Computed values

Crystal, Symmetry, System, Functional, ΔE_f [eV/atom], measured
CrRuO4, P21/c, -, r²SCAN, -1.68, -
NbVTe₄, P3̄m1, -, r²SCAN, -0.48, -
ScAlP2, P3m1, -, r2SCAN+rVV10, -1.15, -
ErFeZn₂, P1̄, -, r²SCAN, -0.29, -
CaHf₅Sn₃, I4/mmm, spin-restricted, r²SCAN, -0.34, -
Be₂N, P3̄m1, -, PBEsol, -0.49, -
Mn₄O₅(OH)₃, Cm, -, r2SCANh, -1.73, -
TiNb₄Te₂S₆, P6₃/mmc, -, PBEsol, -1.15, -
CoO(CO2)F, P4/nmm, -, r2SCAN+U+rVV10, -1.38, -
YFeScCrN4, P21/m, -, r²SCAN, -1.17, -
Ag₂HfSiO₅, Cmcm, -, r²SCAN, -2.27, -
Sc₂SnSiSe₆, P1̄, -, r2SCAN+rVV10, -1.13, -
Zn₃WO₆, Pa3̄, -, r²SCAN, -1.87, -
Mg₅CBi₂, P4/mmm, -, r2SCAN+rVV10, -0.05, -
Zr₃O, P6₂22, -, PBEsol, -1.46, -
MnCuP, P6̄2m, -, r²SCAN, -0.36, -
La₂Ge₂VN₅, Amm2, -, r²SCAN, -0.84, -
Ag₂Nb₂S₅, C2/m, -, r2SCAN+rVV10, -0.84, -
BaW₂O₇, P2₁/c, -, r²SCAN, -2.62, -
MnCu4C2S2, P1, -, r2SCAN+rVV10, -0.26, -
LiScO₂, R3̄m, -, r²SCAN, -3.20, -
FeScTiO5, P-1, -, r2SCAN+U, -2.95, -
Ta₃Sn, Pm3̄n, -, r²SCAN, -0.08, -
orthorhombic Ga₂Se₃, -, -, r2SCANh, -0.73, Ga2Se3 (phase not stated): formation enthalpy = -405.85 kJ/mol (298 K)